Calculated properties

Crystal; Symmetry; Case; Theory; Remark; Result
O12 Sr1 W4; Im-3m; neutral V_W defect, 34-site supercell; HSE06; -; density of states N(E) averaged over approximately EF ± 0.4 eV 0.206 states/eV per atom
Al4 Ca1 Cu1 Pt1 Sr1; Pm; -; PBEsol; -; "density of states N(E) averaged over approximately EF ± 0.4 eV 0.424 states/eV per atom; ΔE_mix vs. Amm2 Sr2PtCuAl4 and Amm2 Ca2PtCuAl4 8.218 meV/atom"
Ti6Rh7Al16; Fm-3m; neutral Al-on-Rh antisite (site 1 of 2), 29-atom cell; HSE03; -; density of states N(E) averaged over approximately EF ± 0.4 eV 0.267 states/eV per atom
Cr6GaAs; Pm-3; Hg substituting for Ga, 1 in 4; LAK; -; density of states N(E) averaged over approximately EF ± 0.4 eV 0.764 states/eV per atom
Pt5Se9Te; P3m1; neutral Se vacancy (site 7 of 9), 45-atom cell; rVV10; -; density of states N(E) averaged over approximately EF ± 0.4 eV 0.354 states/eV per atom
Cr1 Ni1 Pt2; P4/mmm; W_Cr defect, 25% W-doped; v2-sregTM; -; "density of states N(E) averaged over approximately EF ± 0.4 eV 0.943 states/eV per atom; spin polarisation of the electronic states near the Fermi level 40.37 %; net μ_spin per cell 10.2 Bohr magnetons; largest atomic spin magnetic moment 3.007 Bohr magnetons"
Pd4 Sn7 Sr3; P-1; -; r²SCAN; -; density of states N(E) averaged over approximately EF ± 0.4 eV 0.422 states/eV per atom
Nb1 Ni1 Ta1; Fmmm; neutral V_Ta defect, 36-site supercell; r²SCAN; -; density of states N(E) averaged over approximately EF ± 0.4 eV 0.941 states/eV per atom
Co1 Pt1 Se4; -; neutral V_Co defect in a sheet, 36-site supercell; r2SCAN+rVV10; -; density of states N(E) averaged over approximately EF ± 0.4 eV 0.411 states/eV per atom
Mo1 N5 Ta2 W2; P-6m2; Zr_Ta defect, 1 out of 8; r²SCAN; doubtful: the cells may differ in a second way, such as a distortion that only some of them made, so their differences needn't come from the stated change; density of states N(E) averaged over approximately EF ± 0.4 eV 0.283 states/eV per atom
Al4 Ca2 In1 Pt3; P-4m2; -; HSE06; -; density of states N(E) averaged over approximately EF ± 0.4 eV 0.385 states/eV per atom
Hf1 N3 Y2; I4/mmm; Ta_Y defect, 1 out of 10; optB88-vdW; -; density of states N(E) averaged over approximately EF ± 0.4 eV 0.207 states/eV per atom
Hf3 N7 Ti4; R-3m; Pb_Hf defect (site 2 of 2), 11.1% Pb-doped; r²SCAN; -; density of states N(E) averaged over approximately EF ± 0.4 eV 0.354 states/eV per atom
TiVZn6; P-6m2; -; r²SCAN; -; density of states N(E) averaged over approximately EF ± 0.4 eV 0.562 states/eV per atom
B4 Ir4 La1; P42/n; -; HSE06; -; density of states N(E) averaged over approximately EF ± 0.4 eV 0.230 states/eV per atom
shandite-type Pd3Pb2Se2; -; neutral Pb_i defect, 28-site supercell; PBEsol; -; density of states N(E) averaged over approximately EF ± 0.4 eV 0.316 states/eV per atom
Ge3 Ir1 La2; Fmmm; Pd_Ir defect, 1 out of 4; r²SCAN; -; density of states N(E) averaged over approximately EF ± 0.4 eV 0.403 states/eV per atom
CuFeCoGe2; P2/c; Ni substituting for Cu, 1 in 6; HSE06; -; density of states N(E) averaged over approximately EF ± 0.4 eV 0.279 states/eV per atom
Mn1 Ni1 Sn4; I422; -; r²SCAN; -; "density of states N(E) averaged over approximately EF ± 0.4 eV 0.516 states/eV per atom; spin polarisation of the electronic states near the Fermi level -15.33 %; largest atomic spin magnetic moment 3.432 Bohr magnetons; ΔE_mix vs. I4/mcm NiSn2 and I4/mcm MnSn2 2.867 meV/atom"
Cu1 Ru1 Y1; C2/m; Ca_Y defect, 1 out of 12; r²SCAN; -; density of states N(E) averaged over approximately EF ± 0.4 eV 0.599 states/eV per atom
As1 Bi1 Sc2 Zr2; I4mm; -; HISS; -; density of states N(E) averaged over approximately EF ± 0.4 eV 0.675 states/eV per atom
Ag5 Pt7; P2/m; -; r²SCAN; -; density of states N(E) averaged over approximately EF ± 0.4 eV 0.783 states/eV per atom
Ni1 P1 Y1; P63/mmc; -; HSE06; -; density of states N(E) averaged over approximately EF ± 0.4 eV 0.338 states/eV per atom
Ba3NiO5; I4/mcm; S substituting for O (next to 6 Ba), 1 in 20; vdW-DF2; -; "density of states N(E) averaged over approximately EF ± 0.4 eV 0.723 states/eV per atom; spin polarisation of the electronic states near the Fermi level 36.79 %; net μ_spin per cell 8.08 Bohr magnetons; largest atomic spin magnetic moment 1.187 Bohr magnetons"